DFT results

DFT (LDA) run on L21 Ni2CuSn, [110], [001] shear strain component = +3% finished: average DOS within approximately ±0.2 eV of the Fermi level = 0.535 states/eV per atom, average Fermi velocity = 6.243 10⁵ m/s